Computed values

With r²SCAN+rVV10, we obtain for La6Os2PtBr3 (No. 12) a main component Vzz of the EFG tensor at Os of -17.5 ×10²¹ V/m², an asymmetry parameter of the electric field gradient at Os of 0.01, an Os NQCC (absolute value) of 364 MHz and a max. NQR freq. (Os) of 182 MHz.

With DFT (r2SCAN), we obtain for Pd9Pt2Zn (No. 123) a main component Vzz of the EFG tensor at Pt of -1.78 ×10²¹ V/m² and an asymmetry parameter of the electric field gradient at Pt of 0.00.

Calculations on Sc3IrGa2Al3 (No. 189) with DFT (r2SCAN) yield a main component Vzz of the EFG tensor at Ir of -9.30 ×10²¹ V/m² and an asymmetry parameter of the electric field gradient at Ir of 0.00.

With DFT (r2SCAN), we obtain for LaIrAuGe2 (No. 129) a main component Vzz of the EFG tensor at Ir of 1.57 ×10²¹ V/m² and an asymmetry parameter of the electric field gradient at Ir of 0.00.

With DFT (r2SCAN), we obtain for Ba3Pt2Sn4 (No. 12) a main component Vzz of the EFG tensor at Pt of 11.6 ×10²¹ V/m² and an asymmetry parameter of the electric field gradient at Pt of 0.14.

With DFT (r2SCAN), we obtain for Hf5Mn4Pt (No. 123) a main component Vzz of the EFG tensor at Pt of -22.2 ×10²¹ V/m² and an asymmetry parameter of the electric field gradient at Pt of 0.00.

Calculations on Sc2PtSn (No. 123) with DFT (r2SCAN) yield a main component Vzz of the EFG tensor at Pt of 8.83 ×10²¹ V/m² and an asymmetry parameter of the electric field gradient at Pt of 0.00.

With DFT (r2SCAN), we obtain for Pd2AuGa (No. 69) a main component Vzz of the EFG tensor at Au of -15.4 ×10²¹ V/m², an asymmetry parameter of the electric field gradient at Au of 0.04, an Au NQCC (absolute value) of 203 MHz and a max. NQR freq. (Au) of 102 MHz.

Calculations on Rh3PtSn (P-1) with DFT (r2SCAN) yield a main component Vzz of the EFG tensor at Pt of 4.94 ×10²¹ V/m² and an asymmetry parameter of the electric field gradient at Pt of 0.64.

Calculations on ordered Ta0.5Nb0.5Ir (No. 123) with DFT (r2SCAN) yield a main component Vzz of the EFG tensor at Ta of 0.40 ×10²¹ V/m², a Ta NQCC (absolute value) of 30.6 MHz, a max. NQR freq. (Ta) of 6.56 MHz and a main component Vzz of the EFG tensor at Nb of -0.25 ×10²¹ V/m².

With DFT (r2SCAN), we obtain for Hf2AuZn16 (No. 160) a main component Vzz of the EFG tensor at Au of -6.97 ×10²¹ V/m², an asymmetry parameter of the electric field gradient at Au of 0.00, an Au NQCC (absolute value) of 92.2 MHz and a max. NQR freq. (Au) of 46.1 MHz.

Calculations on Mg5Au2In2 (No. 64) with DFT (r2SCAN) yield a main component Vzz of the EFG tensor at Au of -15.5 ×10²¹ V/m², an asymmetry parameter of the electric field gradient at Au of 0.22, an Au NQCC (absolute value) of 206 MHz and a max. NQR freq. (Au) of 104 MHz.

Calculations on LaPdPtSi2 (No. 129) with DFT (r2SCAN) yield a main component Vzz of the EFG tensor at Pt of 2.86 ×10²¹ V/m² and an asymmetry parameter of the electric field gradient at Pt of 0.00.

With r²SCAN+U+rVV10, we obtain for NaCu2HgCl6 (No. 15) a main component Vzz of the EFG tensor at Hg of -31.7 ×10²¹ V/m², an asymmetry parameter of the electric field gradient at Hg of 0.15, a Hg NQCC (absolute value) of 296 MHz and a max. NQR freq. (Hg) of 149 MHz.

With DFT (r2SCAN), we obtain for Sc6IrSb2 (No. 189) a main component Vzz of the EFG tensor at Ir of 21.1 ×10²¹ V/m², an asymmetry parameter of the electric field gradient at Ir of 0.00, an Ir NQCC (absolute value) of 416 MHz, a max. NQR freq. (Ir) of 208 MHz and a main component Vzz of the EFG tensor at Sb of -0.35 ×10²¹ V/m².

With DFT (r2SCAN), we obtain for ZrRhIrIn (No. 119) a main component Vzz of the EFG tensor at Ir of 4.68 ×10²¹ V/m², an asymmetry parameter of the electric field gradient at Ir of 0.00, an Ir NQCC (absolute value) of 92.3 MHz and a max. NQR freq. (Ir) of 46.1 MHz.

With DFT (r2SCAN), we obtain for HfCuAu2 (No. 59) a main component Vzz of the EFG tensor at Au of 9.33 ×10²¹ V/m², an asymmetry parameter of the electric field gradient at Au of 0.16, an Au NQCC (absolute value) of 123 MHz and a max. NQR freq. (Au) of 61.9 MHz.

Calculations on TaFe5Pt6 (No. 65) with DFT (r2SCAN) yield a main component Vzz of the EFG tensor at Ta of -5.83 ×10²¹ V/m², an asymmetry parameter of the electric field gradient at Ta of 0.38, a Ta NQCC (absolute value) of 447 MHz and a max. NQR freq. (Ta) of 94.3 MHz.

Calculations on Rb5AuO2Se (No. 123) with r²SCAN+rVV10 yield a main component Vzz of the EFG tensor at Au of -59.3 ×10²¹ V/m², an asymmetry parameter of the electric field gradient at Au of 0.00, an Au NQCC (absolute value) of 785 MHz and a max. NQR freq. (Au) of 392 MHz.

With DFT (r2SCAN), we obtain for HfIrAl (No. 63) a main component Vzz of the EFG tensor at Hf of 12.5 ×10²¹ V/m², a Hf NQCC (absolute value) of 1017 MHz, a max. NQR freq. (Hf) of 217 MHz, a main component Vzz of the EFG tensor at Ir of -10.9 ×10²¹ V/m² and an asymmetry parameter of the electric field gradient at Ir of 0.63.

Calculations on Ni8RhPt2 (No. 12) with DFT (r2SCAN) yield a main component Vzz of the EFG tensor at Rh of -0.33 ×10²¹ V/m², an asymmetry parameter of the electric field gradient at Rh of 0.85, a main component Vzz of the EFG tensor at Pt of 4.63 ×10²¹ V/m² and an asymmetry parameter of the electric field gradient at Pt of 0.20.

With DFT (r2SCAN), we obtain for BaCa2Zn (No. 123) a main component Vzz of the EFG tensor at Ca of -0.01 ×10²¹ V/m² and a main component Vzz of the EFG tensor at Zn of 0.60 ×10²¹ V/m².

With DFT (r2SCAN), we obtain for Pd2PtAg (No. 166) a main component Vzz of the EFG tensor at Pt of -3.50 ×10²¹ V/m² and an asymmetry parameter of the electric field gradient at Pt of 0.00.

Calculations on Mn2AuN (No. 11) with DFT (r2SCAN) yield a main component Vzz of the EFG tensor at Au of 6.78 ×10²¹ V/m², an asymmetry parameter of the electric field gradient at Au of 0.44, an Au NQCC (absolute value) of 89.6 MHz and a max. NQR freq. (Au) of 46.2 MHz.